According to r2SCAN with half a core hole, an O atom (neighbours Ga at 1.78 Å (which has 4 O), Zn at 2.02 Å (4 O), In at 2.18 Å (5 O); 2.22 Å from the defect) at an O vacancy (charge +2; the missing O was bonded to 2 In and 1 Ga; nearest metals In at 2.5 Å, In at 2.6 Å, Ga at 2.6 Å, Ga at 3.2 Å and Zn at 3.2 Å) in amorphous InGaZnO4 (cooled at 3 K/ps) (1 eV broadening, energy scale calibrated to ZnO's measured peak) (remark: not checked against measurements; a learned potential made the glass) has an oxygen K-edge photoabsorption cross section at peak 1 of 3 of 0.98 Mb, an oxygen K-edge photoabsorption cross section at peak 2 of 3 of 1.00 Mb and a photoabsorption cross-section σ at the 3rd of 3 O K-edge peaks of 0.56 Mb.